Task: estimate the HISS result for Cd substituting for Hf in monoclinic HfO2 (space group P21/c, No. 14) (net spin 2 μB at charge +2 and 1 μB at charge +1) (remark: the same atoms are lower as another defect; such values missed their lab check).
Answer: vertical emission energy for recombination of a conduction band electron with the defect in charge state +2 4.39 eV